Computed values

With rev-vdW-DF2, we obtain for Ir2BaSb2 (I4/mmm, tetragonal) a volume per atom of 24.7 Å³/atom.

With PET-MAD-S 1.6 (machine-learned potential), we obtain for CaAgCuSi2 (I-4m2) (at 4.5 GPa) a volume per atom of 16.8 Å³/atom.